Calculated properties

Task: estimate the r²SCAN+rVV10 result for a Si atom (bonded to F and 3 C) of intact adsorbed SiMe3F on bare Ru(0001) (coverage 0.99 per nm²) (remark: at best metastable, as a reacted form is lower).
Answer: Si-F bond distance 1.65 Å, Si-C bond distance 1.85 Å and vertical position with respect to the top non-H surface atom prior to adsorption 3.7 Å

Task: estimate the r²SCAN+rVV10 result for a surface Si atom (bonded to F and 2 Si, and to O of the adsorbate; 1.4 Å below the adsorbate-free surface's top heavy atom; one of 2 alike) beside reacted N2O (split into N2 (with no bond to the surface) and O (on Si)) on dimerized Si(100) (2×1) with a monolayer of F, one on each dimer atom (coverage 0.85 per nm²) (remark: other products may be lower).
Answer: Si-F bond distance 1.59 Å, Si–Si bond length 2.35 Å and distance from surface Si to the bonded O atom of the adsorbate 1.64 Å

Q: What does r²SCAN+rVV10 give for a surface Si atom (bonded to F and 3 O; 1.6 Å below the surface's top heavy atom; one of 4 alike) of amorphous SiO2 with 4.1 F per nm² (remark: one small patch, and a learned potential made the glass; the surface is metastable, as it has a lower form)?
A: The Si-F bond distance is 1.57 Å, the smallest bond length d(Si–O) is 1.61 Å and the longest Si–O bond length is 1.63 Å.

Q: What does r²SCAN+rVV10 give for a surface Si atom (bonded to F and 3 N; 2.2 Å below the surface's top heavy atom) of amorphous Si3N4 with 4.3 F and 4.3 NH per nm² (remark: one small patch, and a learned potential made the glass; the surface is metastable, as it has a lower form)?
A: The Si-F bond distance is 1.60 Å, the smallest bond length d(Si–N) is 1.68 Å and the longest Si–N bond length is 1.70 Å.